tetragonal Hf2TiZnN (P4/mmm, #123) / r2SCAN meta-GGA / computed band gap with spin-orbit coupling 0.00 eV
HfRuSi (Ima2) / r2SCAN meta-GGA / computed band gap with spin-orbit coupling 0.00 eV
orthorhombic Mg6Au5Ge (Cmmm, #65) / r2SCAN meta-GGA / computed band gap with spin-orbit coupling 0.00 eV
cubic IrZn6 (Fm-3m, #225) / r2SCAN meta-GGA / computed band gap with spin-orbit coupling 0.00 eV